Simulation summary

Calculations on Sb on the Se site (site 2 of 3) in WNbSe3Te [P3m1, #156] (1 out of 12) with LDA (remark: doubtful: the average over energy may be far from the value at the Fermi level itself, and can even change the other way) yield an electronic density of states near the Fermi level (within about 0.4 eV) of 0.468 states/eV per atom.
With r2SCAN+D3(BJ), we obtain for P on the S site (next to 3 W) in WTaS2Se2 [P3m1, #156] (dopant: P, 12.5%) (remark: doubtful: the cells may differ in a second way, such as a distortion that only some of them made, so their differences needn't come from the stated change) an electronic density of states near the Fermi level (within about 0.4 eV) of 0.411 states/eV per atom.
With MS2, we obtain for Ag substituting for Au (site 2 of 3) in Pt6Au5Zn [P-6m2] (20% Ag) an electronic density of states near the Fermi level (within about 0.4 eV) of 0.490 states/eV per atom.
With WC, we obtain for MgSi2 [R-3m, #166] (remark: doubtful) an electronic density of states near the Fermi level (within about 0.4 eV) of 0.286 states/eV per atom.
Calculations on CdPbTe2 [R-3m, #166] with revTPSS (remark: doubtful) yield an electronic density of states near the Fermi level (within about 0.4 eV) of 0.121 states/eV per atom.
With LDA, we obtain for Sb on the Sn site in alpha-tin(II) oxide [P4/nmm, #129] (1 out of 16) an electronic density of states near the Fermi level (within about 0.4 eV) of 0.067 states/eV per atom.
Calculations on Mn4VTi3B4 [Amm2, #38] with PBEsol yield an electronic density of states near the Fermi level (within about 0.4 eV) of 0.827 states/eV per atom, a spin polarization near E_F of 0.69 %, a maximum site-projected spin moment of 0.196 μB and a mixing energy relative to VMnB and TiMnB in the Fmmm structure of 2.358 meV atom⁻¹.
With PBEsol, we obtain for BiHgCa [F-43m, #216] an electronic density of states near the Fermi level (within about 0.4 eV) of 0.564 states/eV per atom.